DFT results

[DD-PBE0 on HSE06 geometries] rutile SnO2 (space group P42/mnm), Os_Sn, charge +3, spin 1/2, about D2h symmetry, nucleus: Sn with 6 O at 2.05 to 2.12 Å, 5.87 Å from the atom with the most spin, mean of 4 alike (remark: the isotropic part lacks core polarization): isotropic ¹¹⁹Sn hyperfine coupling constant A_iso = -14.5 MHz, ¹¹⁹Sn dipolar hyperfine coupling T (A∥ = a_iso + 2T) = -1.14 MHz